DFT results

Compound & Symmetry & Functional & Result \\
\hline
orthorhombic Li5NAt2 & Immm & r2SCAN shifted to the HSE06 gap & n∞ 2.08; optical dielectric constant 4.32; n(589 nm) 2.19; optical anisotropy Δn in the long-wavelength limit 0.024; optical birefringence at 589 nm 0.031; Abbe coefficient 11 \\
Na3Cd2SbS6 & C2/m & r²SCAN & average Bader charge of Na 0.86 e; average Bader charge of Cd 1.02 e; average Bader charge of Sb 1.77 e; average Bader charge of S -1.07 e \\
hexagonal Y3Pt2ZnIn3 & P-62m & r²SCAN & spectral width of the hyperbolic regime 0.00 eV; mean imaginary part of the interband dielectric function from 800 to 2500 nm 33 \\
Zr6Ir2N & P21/c & r²SCAN & density of states at the Fermi energy 0.73 per eV per atom \\